Simulation summary

r2SCAN run on La2RuC4 (010) surface in Ibam, orthorhombic finished: surface energy σ = 0.8 J m-2